First-principles data

WC predicts that AlLaZnIn2 (space group I4mm, no. 107) has a N(E) within ~0.2 eV of E_F of 0.301 states/eV per atom.